low-cristobalite SiO₂(101) carrying 4.9 single (Q³) SiOH groups per 100 Å², reaction Si-O-H* + SiH(NMe2)3 → Si-O-SiH(NMe2)2* + HNMe2 (next cycle's ligand exchange; following O-H* + SiCl4 → O-SiCl3* + HCl and then O-SiCl3* + H2O → O-SiCl2(OH)* + HCl and then O-SiCl2(OH)* + H2O → O-SiCl(OH)2* + HCl and then O-SiCl(OH)2* + H2O → O-Si(OH)3* + HCl; the grafted Si is bonded to one O of the surface), simulation cell of area 1.63 nm² by r2SCAN+rVV10 (remark: this method missed its lab check on barriers) → ΔE‡ relative to the adsorbed reactants 0.72 eV, transition-state energy relative to the separated reactants -0.48 eV, reverse barrier from the adsorbed products 0.77 eV, largest energy rise from any state to any later state along the reaction coordinate, including product desorption 0.72 eV